Simulation summary

w-Al0.67Sc0.33N:La with La at 16.7% of cation sites, (0001) film, 0% biaxial strain, one Al24Sc16La8N48 SQS, single-domain; r²SCAN+rVV10 (remark: not checked against measurements); e33 piezoelectric coefficient 2.09 C/m2; e31 piezoelectric coefficient -0.72 C/m2; e15 piezoelectric coefficient -0.51 C/m2; piezoelectric stress constant e31,f of a clamped thin film -1.94 C/m2
wurtzite Al0.67Sc0.33N with Mg on 4.17% of the cation sites and Hf on 4.17% of the cation sites, stress-free, one quasi-random Al28Sc16Hf2Mg2N48 cell, single domain; PBEsol (remark: not checked against measurements); e33 piezoelectric coefficient 2.96 C/m2; e31 piezoelectric coefficient -0.79 C/m2; e15 piezoelectric coefficient -0.23 C/m2; piezoelectric stress constant e31,f of a clamped thin film -3.27 C/m2
polar orthorhombic (Pca21) Hf0.5Zr0.5O2 with La on 6.25% of the cation sites and Ta on 6.25% of the cation sites, stress-free, one quasi-random Hf14Zr14La2Ta2O64 cell, single domain, axis 1 the long one and 3 along the polarization as counted from fluorite; r2SCAN (remark: not checked against measurements); e33 piezoelectric coefficient -1.57 C/m2; e31 piezoelectric coefficient -2.26 C/m2; e32 piezoelectric coefficient -1.68 C/m2; e15 piezoelectric coefficient -0.35 C/m2; e24 piezoelectric coefficient 0.69 C/m2
wz-AlN:Mg,Hf with 16.7% Mg and 16.7% Hf as percentages of all cation sites, (0001) film, +3% biaxial strain, one Al32Mg8Hf8N48 SQS, single-domain; r²SCAN+rVV10 (remark: not checked against measurements); e33 piezoelectric coefficient 3.51 C/m2; e31 piezoelectric coefficient -0.62 C/m2; e15 piezoelectric coefficient -0.09 C/m2; piezoelectric stress constant e31,f of a clamped thin film -3.44 C/m2
Pca2₁ Hf0.5Zr0.5O2 with In on 6.25% and Ta on 6.25% of the cation sites, cell and ions relaxed to zero stress, single Hf14Zr14In2Ta2O64 SQS cell, single-domain state, 1 along the long axis, 3 along P measured from the fluorite phase; LDA (remark: not checked against measurements); e33 piezoelectric coefficient -1.62 C/m2; e31 piezoelectric coefficient -1.48 C/m2; e32 piezoelectric coefficient -1.48 C/m2; e15 piezoelectric coefficient -0.19 C/m2; e24 piezoelectric coefficient 0.73 C/m2
polar orthorhombic ZrO2 (space group 29) with cation-site Ga at 12.5% and compensating O vacancies on 3.12% of the O sublattice, one Zr28Ga4O62 quasi-random supercell as a single-domain (111) film, equibiaxial strain of +2%, Voigt axes set with 1 on the long axis and 3 on the polarization vector counted from the fluorite structure; r²SCAN+rVV10 (remark: not checked against measurements; the polar phase is strongly distorted); e33 piezoelectric coefficient -0.89 C/m2; e31 piezoelectric coefficient -0.95 C/m2; e32 piezoelectric coefficient -0.97 C/m2; e15 piezoelectric coefficient -0.11 C/m2; e24 piezoelectric coefficient 0.87 C/m2
wz-AlN:Be,Ti with 12.5% Be and 12.5% Ti as percentages of all cation sites, cell and ions relaxed to zero stress, one Al36Be6Ti6N48 SQS cell, single ferroelectric domain; PBEsol (remark: not checked against measurements); e33 piezoelectric coefficient 2.33 C/m2; e31 piezoelectric coefficient -0.63 C/m2; e15 piezoelectric coefficient -0.22 C/m2; piezoelectric stress constant e31,f of a clamped thin film -1.74 C/m2
polar orthorhombic (Pca21) Hf0.5Zr0.5O2 with Al on 6.25% of the cation sites and compensating vacancies on 1.56% of the O sites, (001) film at 0% biaxial strain, one quasi-random Hf15Zr15Al2O63 cell, single domain, axis 1 the long one and 3 along the polarization as counted from fluorite; PBEsol (remark: not checked against measurements); e33 piezoelectric coefficient -1.38 C/m2; e31 piezoelectric coefficient -1.70 C/m2; e32 piezoelectric coefficient -1.66 C/m2; e15 piezoelectric coefficient -0.34 C/m2; e24 piezoelectric coefficient 0.98 C/m2